DFT results

La21Fe8C12Bi7 (space group Fm-3m) / DFT (r2SCAN) / shear modulus 39.6 GPa / Young's modulus 97.7 GPa / Poisson ratio 0.23 / density 7.16 g/cm³ / hydrostatic bulk modulus 61.4 GPa / universal anisotropy index 0.04